Simulation summary

AlBaCu2Se4 (I222) by r²SCAN+rVV10 => electric field gradient Vzz at Ba 2.84 ×10²¹ V/m², barium electric field gradient (EFG) asymmetry parameter 0.08, absolute value of the nuclear quadrupole coupling constant of barium 16.2 MHz, highest nuclear quadrupole resonance frequency of barium 8.11 MHz, electric field gradient Vzz at Cu -2.84 ×10²¹ V/m², copper electric field gradient (EFG) asymmetry parameter 0.68
Br8HgK3Tl3 (R-3m) by r²SCAN+rVV10 => electric field gradient Vzz at K 0.88 ×10²¹ V/m², potassium electric field gradient (EFG) asymmetry parameter 0.55, absolute value of the nuclear quadrupole coupling constant of potassium 1.29 MHz, highest nuclear quadrupole resonance frequency of potassium 0.675 MHz, electric field gradient Vzz at Tl 5.10 ×10²¹ V/m², thallium electric field gradient (EFG) asymmetry parameter 0.70
BaCo2S3 (Cmcm) by r²SCAN => electric field gradient Vzz at Ba 4.79 ×10²¹ V/m², barium electric field gradient (EFG) asymmetry parameter 0.38, absolute value of the nuclear quadrupole coupling constant of barium 27.3 MHz, highest nuclear quadrupole resonance frequency of barium 14.0 MHz, electric field gradient Vzz at Co -3.29 ×10²¹ V/m², cobalt electric field gradient (EFG) asymmetry parameter 0.41
Ca8Sb5Br (I-4) by r²SCAN+rVV10 => electric field gradient Vzz at Br -1.14 ×10²¹ V/m², bromine electric field gradient (EFG) asymmetry parameter 0.00, absolute value of the nuclear quadrupole coupling constant of bromine 8.50 MHz, highest nuclear quadrupole resonance frequency of bromine 4.25 MHz
OsOF5 (Pnma) by r²SCAN+rVV10 => electric field gradient Vzz at O -8.40 ×10²¹ V/m², oxygen electric field gradient (EFG) asymmetry parameter 0.00, absolute value of the nuclear quadrupole coupling constant of oxygen 5.20 MHz, highest nuclear quadrupole resonance frequency of oxygen 1.56 MHz
ScZrAg6 (Pmm2) by r²SCAN => electric field gradient Vzz at Sc 1.01 ×10²¹ V/m², scandium electric field gradient (EFG) asymmetry parameter 0.13, absolute value of the nuclear quadrupole coupling constant of scandium 5.36 MHz, highest nuclear quadrupole resonance frequency of scandium 1.15 MHz, electric field gradient Vzz at Zr 2.93 ×10²¹ V/m², zirconium electric field gradient (EFG) asymmetry parameter 0.32
C6H16GaNO (P2_1) by r²SCAN+rVV10 => electric field gradient Vzz at N -6.06 ×10²¹ V/m², nitrogen electric field gradient (EFG) asymmetry parameter 0.61, absolute value of the nuclear quadrupole coupling constant of nitrogen 3.00 MHz, highest nuclear quadrupole resonance frequency of nitrogen 2.70 MHz, electric field gradient Vzz at Ga -15.7 ×10²¹ V/m², gallium electric field gradient (EFG) asymmetry parameter 0.86
Ba2P3Si (Cmce) by r²SCAN+rVV10 => electric field gradient Vzz at Si -3.97 ×10²¹ V/m², silicon electric field gradient (EFG) asymmetry parameter 0.88